First-principles data

reaction 3 RhCl(PF3)2(g) + 11/2 SiH4(g) → Rh3Si4(s) + 6 PF3(g) + 3/2 SiCl2(g) + 11 H2(g) by ωB97M-V with measured sublimation enthalpies and rev-vdW-DF2's formation energy of the solid (remark: this method missed its lab check) → reaction enthalpy at 298 K -7.62 eV
a-GaZnO (Ga:Zn = 5:1), O atom (bonded to 3 Ga; 3.67 Å from the defect) at an O vacancy holding one H (charge +1; as H on metal; the missing O was bonded to 3 Ga; nearest metals Ga at 2.0 Å, Ga at 2.4 Å, Ga at 2.5 Å, Ga at 3.1 Å and Zn at 3.5 Å) by DFT-r2SCAN (remark: not checked against measurements; a learned potential made the glass; without the cell's charged background, about 0.2 eV higher per unit of positive charge; with the core hole its sign may differ) → initial-state O 1s binding-energy shift (relative to its element's mean in the defect-free film) -0.55 eV, initial-state O 1s binding-energy shift (relative to the same atom without the defect) -0.12 eV
beta-N4Si3, boron on the silicon site neighboring a vacant nitrogen site (BSi–VN), lowest formation energy configuration for each q by DFT-r2SCAN (remark: not checked against measurements) → transition level above valence band (+2/0) 0.52 eV, pressure coefficient of the transition level's height above the valence band (+2/0) -25 meV/GPa, pressure coefficient of the transition level's depth below the conduction band (+2/0) 39 meV/GPa
bare TiN(100) surface, tricarbonyl(cycloheptatriene)molybdenum adsorbed on a full inhibitor layer of acetic acid (bound by AcOH → C2H3O2* + ½ H2; 5.6 per nm²), simulation cell cross-section 1.78 nm² by optB88-vdW//r²SCAN+rVV10 (remark: not checked against measurements) → molecular adsorption energy (negative if bound) -0.75 eV
formation of [Cu(CHO2)(H2O)5]⁺ from [Cu(H2O)6]²⁺ and CHO2⁻ with release of H2O in aqueous solution, ligand, in any protonation state: formate by PBE0-D3(BJ)/SMD//B3LYP-D4 with 12 explicit outer waters (remark: the same calculation in ωB97M-V/SMD missed its lab check; the method's mean absolute error on like measurements is 2.2 log units) → log10 of the binding constant at 25 °C 3.5
the gas-phase reaction BCl2(OMe) → BHCl2 + HCHO by CCSD(T)//PBE0-D3(BJ) (remark: not checked against measurements) → reaction enthalpy at 298 K 219.5 kJ/mol
CH2C(O)CHC(C)O/Ru(0001) adsorption system by rev-vdW-DF2 → net Bader charge on the adsorbate -1.43 e, work function change on adsorption (one adsorbate per 1.02 nm²) -0.15 eV, highest harmonic wavenumber of the adsorbate 3100 cm-1
interfacial Mn in the Mo(110)/Si3N4(0001) coincidence interface (beta polymorph of Si3N4), 1.05 nm² of interface per solute atom, surface cell ratio 15:2, relative rotation 19.5°, residual Si3N4 strain 3.6% / 1.5% by DFT-r2SCAN (remark: not checked against measurements; an idealized interface, with no sites tried inside the Si3N4) → segregation energy from a substitutional site in bulk Mo (negative if bound) (most stable site) -0.71 eV
periclase (MgO), niobium on the magnesium site (NbMg) by DD-RSH-CAM → emission width at 300 K (electron capture at charge +3) 0.87 eV
the gas-phase dissociative electron attachment e⁻ + CH3CF2CH3 → CH3CF2 + CH3⁻, parent molecule: 2,2-difluoropropane by PBE0-D3(BJ)//ωB97X-D3(BJ) (remark: not checked against measurements) → thermochemical threshold energy at 0 K 3.97 eV
hydroxylated monoclinic ZrO2(001) with 7.5 bridging OH/nm², reaction O-H* + AlMe2Cl → O-AlMeCl* + CH4 (first ligand exchange), periodic surface cell, 1.07 nm² by transition-state theory on r²SCAN+rVV10 (remark: this method missed its lab check on barriers) → log10 of the rate constant of crossing the barrier in s⁻¹ (from the adsorbed state, 100 °C) 4.4, log10 of the rate constant of crossing the barrier in s⁻¹ (from the adsorbed state, 200 °C) 6.2, log10 of the rate constant of crossing the barrier in s⁻¹ (from the adsorbed state, 300 °C) 7.3, log10 of the rate constant of crossing the barrier in s⁻¹ (from the adsorbed state, 400 °C) 8.1
diamond cubic Si in Fd-3m, Sn on Si's site next to interstitial N, charge -1, Cs symmetry by RPBE at r²SCAN's lattice → mean distance from N to 3 Si neighbours (for the defect's N, 64-site cell, one k-point) 1.761 Å
aqueous conversion of [TiOCl2(OH)(H2O)2]⁻ (octahedral, singlet) to [TiOCl2(OH)]⁻ (tetrahedral, singlet), stoichiometry completed with H₂O(l) by ωB97M-V/SMD//B3LYP-D4 with 12 explicit outer waters and a learned potential's vibrations (remark: not checked against measurements; unsure by about 10 kJ/mol) → standard Gibbs energy change at 25 °C 24.0 kJ/mol
H3O⁺-mediated Si–C bond hydrolysis in Si(NH2)3–CH2SiH3 (SiCN cluster model) in aqueous solution, microsolvated by 3 extra waters, 1 mol/L etchant, associative route by ωB97M-V/C-PCM//B3LYP-D4 (remark: this method missed its lab check) → Gibbs energy of the reactant complex relative to the separated reactants (25 °C) -31.8 kJ/mol, Gibbs energy of the first transition state relative to the separated reactants (Si-O forms and 2 H transfers, 25 °C) 25.2 kJ/mol, Gibbs energy of the first intermediate relative to the separated reactants (adduct, 25 °C) -87.1 kJ/mol, Gibbs energy of the second transition state relative to the separated reactants (Si-O forms and 2 H transfers, 25 °C) -4.8 kJ/mol, Gibbs energy of the second intermediate relative to the separated reactants (adduct, 25 °C) -92.2 kJ/mol, Gibbs energy of the third transition state relative to the separated reactants (Si-C breaks and H transfer, 25 °C) 56.9 kJ/mol
gaseous WO2(NMe2)2, name: bis(dimethylamido)dioxotungsten by ωB97M-V//ωB97X-D3(BJ) → change in the cation's energy on relaxing from the neutral's geometry -0.18 eV
diamond-cubic Ge, substitutional niobium impurity (NbGe) by DFT-HSE06 → distance from the Nb atom to its nearest neighbour, Ge (charge +1) 2.62 Å, displacement of the Nb atom from the lattice site (charge +1) 2.23 Å, distance from the Nb atom to its nearest neighbour, Ge (charge 0) 2.61 Å, displacement of the Nb atom from the lattice site (charge 0) 2.25 Å, distance from the Nb atom to its nearest neighbour, Ge (charge -1) 2.62 Å, displacement of the Nb atom from the lattice site (charge -1) 2.29 Å
Pt at an W site in a-WN, sample mean, one value per site by DFT-r2SCAN (remark: a learned potential made the glass) → Bader charge of Pt -0.08 e, Bader volume of Pt 17.6 Å³, magnetic moment of Pt 0.0 μB, distance from Pt to its nearest atom 2.07 Å
titanium tin antimonide (TiSnSb) in Fddd, relaxed using the r2SCAN functional, a the shortest axis and c the longest by DFT-r2SCAN → mean Fermi velocity 4.68 ×10⁵ m/s
Ta in Im-3m, substitutional cadmium impurity (CdTa) by r²SCAN + defect scattering theory → residual resistivity in the dilute limit 5.38 μΩ cm per at.%
CNH2(ads) → CNH(ads) + H(ads) on the Cu(111) surface by optB88-vdW//rev-vdW-DF2 (remark: the same calculation in rev-vdW-DF2 missed its lab check) → activation barrier from the adsorbed reactant 1.53 eV
amorphous TiO2 with 4.1 OH per nm², reaction O-H* + Ru(EtCp)(NC4H4) → O-Ru(EtCp)* + pyrrole (Ru(EtCp)(NC4H4) = (ethylcyclopentadienyl)(pyrrolyl)ruthenium), 1.46 nm² cell by optB88-vdW//r²SCAN+rVV10 (remark: r2SCAN+rVV10 missed its lab check on barriers; one patch of a glass that a learned potential made) → activation barrier (from the adsorbed state) 0.83 eV, transition-state energy (relative to the separated reactants) -1.02 eV
amorphous InGaZnO4, Zn atom (bonded to 4 O; 3.41 Å from the defect) at interstitial H (charge -1; as a hydroxyl; nearest metals Ga at 2.2 Å, Zn at 2.3 Å, Ga at 2.7 Å, Ga at 2.7 Å and In at 3.0 Å) by DFT-r2SCAN (remark: such values missed their lab check; a learned potential made the glass; metals trap two of the electrons, and in HSE06 such forms are almost never as stable as charge +1; the sign means little, as η is near 1) → quadrupole coupling C_Q of ⁶⁷Zn -24.8 MHz, field-gradient asymmetry η 0.95
H2* → 2 H* on F-precovered Mo(110) (10.7 F/nm²), cell cross-section 1.12 nm^2 by rev-vdW-DF2 (remark: the layer has a lower arrangement that the search missed) → H-H distance in the transition state (breaking bond) 1.02 Å, magnitude of the transition state's imaginary frequency (rigid slab) 600 cm-1, net Bader charge on the adsorbate in the transition state -0.23 e, zero-point correction to the forward barrier -0.08 eV
CuAl2 intermetallic in I4/mcm, interstitial carbon atom (C_i), most stable position, C coordination: 4 Al by DFT-r2SCAN (remark: rough, from a coarse k-mesh) → relaxation volume 7.6 Å³